Formula	Symmetry	System	Method	Remark	Result
Ti5Al3	I4/mcm	-	PBEsol	doubtful: the average over energy may be far from the value at the Fermi level itself, and can even change the other way	DOS within ~0.4 eV of E_F 1.135 states/eV per atom
Ti2Pt3S5Se5	P3m1	-	r²SCAN+D3(BJ)	-	DOS within ~0.4 eV of E_F 0.228 states/eV per atom
AlC₂Cr₂Ti	No. 194	+2.25% shear deformation between [112̄0] and [0001]	HSE06	-	DOS within ~0.4 eV of E_F 0.259 states/eV per atom; DOS spin polarization near E_F 17.82 %; largest local spin magnetic moment μ_spin 2.135 μ_B
MoSeTe	Pm	-0.5% biaxial strain in the (001) plane	MS1	-	DOS within ~0.4 eV of E_F 0.269 states/eV per atom
NiPd8In5	Amm2	-	r²SCAN+rVV10	-	DOS within ~0.4 eV of E_F 0.428 states/eV per atom
Au₉FeZn₂	No. 123	-	MS-B86bl	-	DOS within ~0.4 eV of E_F 0.445 states/eV per atom; DOS spin polarization near E_F -23.48 %; largest local spin magnetic moment μ_spin 3.125 μ_B
In₇Pb₅	No. 25	-	HISS	-	DOS within ~0.4 eV of E_F 0.397 states/eV per atom
AgGaTe₂	No. 160	-	PBEsol	-	DOS within ~0.4 eV of E_F 0.260 states/eV per atom; configurational energy (P4̄m2 ordering taken as zero) 56.31 meV per atom
Co₂Fe₉Pd	No. 123	-	PBEsol	doubtful	DOS within ~0.4 eV of E_F 0.734 states/eV per atom
Mg4LaZn	Pmma	-	r2SCAN	-	DOS within ~0.4 eV of E_F 0.493 states/eV per atom
Co₆Cu₂IrRu₆	No. 8	uniaxial strain ∥ [001]: -1.6%	HSE06	not the ground state	DOS within ~0.4 eV of E_F 0.486 states/eV per atom; DOS spin polarization near E_F -19.05 %; largest local spin magnetic moment μ_spin 2.278 μ_B
Co₆Nb₇ mu phase	-	at a pressure of 4 GPa	r2SCAN	-	DOS within ~0.4 eV of E_F 0.984 states/eV per atom